r2SCAN+rVV10 run on Co2MnSi(110)/hexagonal NbN(10-11) finished: separation work = 3.78 J m⁻², shortest interfacial contact distance = 2.42 angstrom, ΔΦ (Co2MnSi relative to NbN) = 1.10 eV
r2SCAN+rVV10 run on Sr(0001)/Zn2SiO4(12-3-1), lattice match 2 (remark: this method failed a lab check: work of separation) finished: separation work = 2.29 J m⁻²
r2SCAN+rVV10 run on Au2O3(010)/LiNbO2(0001) finished: separation work = 2.05 J m⁻², shortest interfacial contact distance = 1.80 angstrom, interface dipole Δ = 4.75 eV
r2SCAN+rVV10 run on Cr2AlC(0001)/hexagonal CdSe(10-10) (remark: this method failed a lab check: work of separation) finished: separation work = 1.95 J m⁻²
r2SCAN+rVV10 run on Ca3Ti2O7(100)/SmSI(0001) finished: separation work = 0.269 J m⁻², shortest interfacial contact distance = 3.30 angstrom, interface dipole Δ = -0.00371 eV
r2SCAN+rVV10 run on CuAlSe2(110)/CeO2(110) finished: separation work = 1.71 J m⁻², shortest interfacial contact distance = 1.75 angstrom, interface dipole Δ = 1.89 eV
r2SCAN+rVV10 run on Fm-3m PbSe(110) on I-42d CuInS2(110) finished: separation work = 0.625 J m⁻², shortest interfacial contact distance = 2.61 angstrom, interface dipole Δ = -0.949 eV
r2SCAN+rVV10 run on Pd7Se2(100)/Pd(111), lattice match 2 finished: separation work = 2.61 J m⁻², shortest interfacial contact distance = 2.61 angstrom, ΔΦ (Pd7Se2 relative to Pd) = -0.186 eV
r2SCAN+rVV10 run on ZnTe(100)/Cu2CdSiTe4(001) finished: separation work = 0.905 J m⁻², shortest interfacial contact distance = 2.55 angstrom, interface dipole Δ = 0.676 eV
r2SCAN+rVV10 run on BaO2(001)/MgIn2S4(100) finished: separation work = 0.324 J m⁻², shortest interfacial contact distance = 2.34 angstrom, interface dipole Δ = -1.21 eV
r2SCAN+rVV10 run on P63/mmc Tm(0001) on R-3m PtCoO2(0001), fit 4 finished: separation work = 6.47 J m⁻², shortest interfacial contact distance = 2.44 angstrom, ΔΦ (Tm relative to PtCoO2) = -2.05 eV
r2SCAN+rVV10 run on ScAlN2(010) [wurtzite (10-10)]/Si(110), lattice match 3 finished: separation work = 2.03 J m⁻², shortest interfacial contact distance = 1.82 angstrom, interface dipole Δ = -3.28 eV
r2SCAN+rVV10 run on CaGeN2(001)/NaCl(100) finished: separation work = 0.665 J m⁻², shortest interfacial contact distance = 2.35 angstrom, interface dipole Δ = 0.504 eV
r2SCAN+rVV10 run on Ni(001) on LaInO3(100) (orthorhombic perovskite structure) (remark: this method failed a lab check: a work of adhesion's change between two substrates) finished: ideal work of separation (W_sep) = 2.05 J m⁻², adhesion work (no more than twice the surface energy of the metal) = 2.05 J m⁻², θ_c = 107 deg
r2SCAN+rVV10 run on BL Sr3Fe2O5Br2 finished: interfacial work of separation = 0.320 J m⁻², shear stiffness per unit area = 31.8 GPa/nm, interlayer distance between facing atomic planes = 2.57 angstrom
r2SCAN+rVV10 run on MgCl2(0001)/Si(110), lattice match 2 finished: separation work = 0.144 J m⁻², shortest interfacial contact distance = 3.55 angstrom, interface dipole Δ = -0.301 eV